r²SCAN predicts that orthorhombic CaB₃O₅(OH) (Pna2₁, No. 33) (remark: without LO-TO splitting) has an ω_max(Γ) of 3590 1/cm. r2SCAN+rVV10 gives monoclinic C₆H₄HgN₄S₂ (C2/c, No. 15) (remark: without LO-TO splitting) an ω_max(Γ) of 3181 1/cm. r2SCAN+U predicts that triclinic FeV(PO₄)₂F₂ (P1̄, No. 2) (remark: without LO-TO splitting) has an ω_max(Γ) of 1131 1/cm. r²SCAN predicts that PbGe(PO4)2 (C2/c) (remark: without LO-TO splitting) has an ω_max(Γ) of 1189 1/cm. r²SCAN gives orthorhombic ordered Ba₁.₅Sr₀.₅Si (Pmc2₁, No. 26) (remark: without LO-TO splitting) an ω_max(Γ) of 221 1/cm. r²SCAN gives monoclinic KBaB₅O₉ (P2₁/c, No. 14) (remark: without LO-TO splitting) an ω_max(Γ) of 1490 1/cm. r²SCAN gives monoclinic YVOSe₂ (C2/m, No. 12) (remark: without LO-TO splitting) an ω_max(Γ) of 495 1/cm. r2SCAN+U predicts that rhombohedral Sr₃CoScO₆ (R3̄c, No. 167) (remark: without LO-TO splitting) has an ω_max(Γ) of 614 1/cm.